Q: What does transition-state theory on RPBE//r2SCAN+rVV10 give for the reaction Me* + H* → CH4 (ligand's removal by adsorbed hydrogen; following CH4 → Me* + H*) on pristine Ir(111) surface (1.02 nm² surface cell) (remark: not checked against measurements)?
A: The base-10 logarithm of the barrier-crossing rate constant in s⁻¹ at 100 °C is 5.3, the base-10 logarithm of the barrier-crossing rate constant in s⁻¹ at 200 °C is 7.0, the base-10 logarithm of the barrier-crossing rate constant in s⁻¹ at 300 °C is 8.2 and the base-10 logarithm of the barrier-crossing rate constant in s⁻¹ at 400 °C is 9.0.

Q: What does r2SCAN+rVV10 give for the reaction Ta(NMe2)5 → C10H29N5Ta* + H* (by C-H scission; Ta(NMe2)5 = pentakis(dimethylamido)tantalum) at a full inhibitor layer of acetic acid (bound by AcOH → C2H3O2* + ½ H2; 7.6 per nm²), less one molecule per cell, on clean ruthenium (0001) surface (1.57 nm² supercell) (remark: not checked against measurements; a product has no bond to the surface, and might desorb)?
A: The energy of the adsorbed products relative to the separated reactants is 0.20 eV.

Q: What does scalar-relativistic r2SCAN give for an isolated pair of neutral Ti and Cs atoms (lowest electronic state found, relative to the separate atoms) (remark: not checked against measurements; r2SCAN's free Ti atom has a configuration that isn't the lowest in CCSD(T))?
A: The interatomic potential energy U(r) at r = 1 Å is 183.5 eV, the interatomic potential energy U(r) at r = 1.1 Å is 122.2 eV, the interatomic potential energy U(r) at r = 1.2 Å is 83.00 eV, the interatomic potential energy U(r) at r = 1.3 Å is 56.93 eV, the interatomic potential energy U(r) at r = 1.4 Å is 39.53 eV and the interatomic potential energy U(r) at r = 1.5 Å is 27.54 eV.

Q: What does r²SCAN give for substitutional B on the C site at the C-core 90° Shockley partial in the basal plane of silicon carbide (#186) (4H polytype, Burgers vector 1/3⟨1-100⟩, line along ⟨11-20⟩, glide plane (0001), core structure: glide set, with the double-period reconstruction, one defect per 12.3 Å of line)?
A: The nearest-neighbor distance of B at the dislocation core, charge state -1 is 1.72 angstrom, the q_Löwdin(B) at the dislocation core, defect charge q = -1 is -0.72 e, the distance of the lowest-energy site from the dislocation core centre, charge state -1 is 0.7 angstrom and the Voronoi excess volume, before segregation, of its most favourable core site at charge -1 is -5.6 %.

Task: estimate the harmonic transition-state theory on RPBE//rev-vdW-DF2 result for the reaction Rh(CH$_{2}$CHCH$_{2}$)(CO)* → Rh(CH$_{2}$CHCH$_{2}$)* + CO* on Si-terminated MnP-type RhSi(011) (axes b < a < c) (remark: only an estimate, as no saddle converged).
Answer: lg(k$_{fwd}$/s⁻¹) at 200 °C -2.8, lg(k$_{fwd}$/s⁻¹) at 300 °C -0.2, lg(k$_{fwd}$/s⁻¹) at 400 °C 1.6 and log10 of the reverse rate constant in s⁻¹ at 300 °C, per site at unit coverages 3.1

Q: What does harmonic transition-state theory on RPBE//rev-vdW-DF2 give for the reaction SiH4* + Cl* → SiH3* + HCl* on Si-terminated C54-TiSi2(111) precovered with 10.3 Cl per nm² (surface cell area 1.36 nm²) (remark: the surface itself rearranges; the layer rearranges into a lower form than its reference; an adsorbed state may be short-lived; the layer has a lower arrangement that the search missed; the layer rearranges into a higher form than its reference, and a lower one may exist; may include a further rebuilding of the surface; a lower path may have been missed; only an estimate, as no saddle converged)?
A: The log10 of the reverse rate constant in s⁻¹ at 300 °C, per site at unit coverages is -3.9.

Task: estimate the ωB97M-V//ωB97X-D3(BJ) result for gaseous GeS2 (name: germanium disulfide).
Answer: weight of S-centered 3p orbitals in the relaxed anion's excess-electron orbital 56 %, weight of Ge-centered 4p orbitals in the relaxed anion's excess-electron orbital 21 %, weight of Ge-centered 4s orbitals in the relaxed anion's excess-electron orbital 17 %, residual weight of the relaxed anion's extra-electron orbital after projecting out the occupied free-atom shells 6 % and RMS radius of the excess-electron orbital in the relaxed anion 2.2 angstrom

Q: What does CCSD(T)//ωB97X-D3(BJ) give for the gas-phase ion-pair formation e⁻ + SiHMe2 → SiHMe⁺ + CH3⁻ + e⁻ (remark: not checked against measurements)?
A: The thermochemical threshold at 0 K is 11.03 eV.